Q: What does one-shot HSE06 on r²SCAN+rVV10 orbitals and geometries give for a polar o-phase (Pca21) HfO2 (001) film with 6 layers of metal ions and vacuum on both sides (polar axis: c, cell area: 26 Å², adsorbed H2O: 2 per face, H⁺ moved from positive to negative face: 1) (remark: not checked against measurements)?
A: The surface formation energy (mean of both faces, relative to the crystal and free H2O at 0 K) is -0.10 J/m2, the formation energy relative to monoclinic P21/c bulk and gas-phase H2O at 0 K is 45.7 meV per cation and the energy of the parent bulk crystal relative to the bulk monoclinic (P21/c) phase is 71.9 meV per cation.

Task: estimate the r²SCAN+rVV10 result for a polar o-phase (Pca21) ZrO2 (001) film with 3 layers of metal ions and vacuum on both sides (P along c, 1 F⁻ adsorbed on the P+ surface and 1 F substituting for O on the P− surface per 27 Å²) (remark: not checked against measurements).
Answer: surface formation energy (mean of both faces, relative to the crystal and free HF and H2O at 0 K) 1.18 J/m2, E − E_ref (ref.: bulk monoclinic P21/c with isolated HF and H2O at 0 K) 691.8 meV per cation, energy of the parent bulk crystal relative to the bulk monoclinic (P21/c) phase 34.8 meV per cation and vacuum level (VL) offset of the +P face with respect to the −P face -1.38 eV

Task: estimate the r²SCAN on r²SCAN+rVV10 geometries result for a polar o-phase (Pca21) Hf0.5Zr0.5O2 (011) film with 8 layers of metal ions and vacuum on both sides (polar axis c, Hf and Zr in alternate planes, at +3% biaxial strain, with 1 × (OH⁻ added on the positive face and H⁺ added on the negative face) per 40 Å² cell) (remark: not checked against measurements).
Answer: surface formation energy (mean of both faces, relative to the equally strained crystal and free H2O at 0 K) 1.20 J/m2, energy relative to the bulk monoclinic (P21/c) phase without strain and free H2O at 0 K 479.1 meV per cation and bulk energy change from the unstrained monoclinic (P21/c) phase to the parent crystal at the slab's strain 106.9 meV per cation